First-principles data

Boltzmann equation in PET-MAD, on a structure that the potential relaxed and DFT didn't predicts that BiAg2YSe4 (R-3m, rhombohedral) (temperature: 200) has a mean lattice thermal conductivity κL at 200 K (BTE, machine learning potential) of 0.82 W/mK, a BTE-calculated κ_latt in the direction of easiest heat flow at 200 K (ML interatomic potential) of 0.95 W/mK, a min. principal κL (200 K, BTE, MLIP) of 0.55 W/mK, a ratio of κL along the most conductive direction to that along the least conductive at 200 K (Boltzmann transport, ML interatomic potential) of 1.75, a mean phonon thermal conductivity κph at 200 K for isotopically pure material (Boltzmann transport, machine-learned force field) of 0.82 W/mK and an average phonon broadening relative to mode frequency at 200 K from the BTE with a machine-learning force field of 7.4 %. r2SCAN meta-GGA predicts that Mn2GeAs (P-6m2) has a mean atomic volume of 17 Å3/atom. r2SCAN meta-GGA predicts that ReFeN2 (P6_3/mmc, hexagonal) has a maximum local moment m_max of 3.16 Bohr magnetons, a magnetisation μ0M of 0.99 T, an absolute spin polarisation at the Fermi level of 46 % and an energetic preference for ferromagnetism over the lowest-lying alternative ordering of 18.5 meV per magnetic atom. r2SCAN+U predicts that ordered Na0.75Li1.25FeO3 (C2, monoclinic) (remark: the magnetic order is undecided) has a net spin moment of 0.2 μB per atom. RPBE against the same mixture gives Mn5Si3-type Zr5Si3 (P63/mcm) (compare: mixture) a RPBE energy relative to the mixture of competing phases of 21 meV per atom. HSE06 hybrid DFT predicts that CdSrCs4Se4 (I222, orthorhombic) has a theoretical smallest direct gap of 3.11 eV. r2SCAN meta-GGA predicts that VGa3O7 (R3m, rhombohedral) has an E_form of -2.2 eV atom⁻¹. r2SCAN+U gives galaxite (manganese aluminate) a theoretical density of 4.15 g/cm3. In experiments on it, the density is 4.04 g/cm³ (galaxite, natural mineral). HSE06 hybrid DFT gives SrAs2O6 (P-31m, trigonal) a theoretical smallest direct gap of 6.00 eV, a theoretical density of 4.96 g/cm3 and a ΔE vs. competing phases of -81 meV per atom. r2SCAN meta-GGA gives MoTa4C5 (I4/m, tetragonal) a mean atomic volume of 11 Å3/atom. r2SCAN meta-GGA gives Pt7Ir2Hf3 (P4/mmm, tetragonal) a mean atomic volume of 16 Å3/atom. r2SCAN+U predicts that Y2VO8P (I-4m2, tetragonal) has a theoretical density of 4.23 g/cm3 and a ΔE vs. competing phases of 6 meV per atom.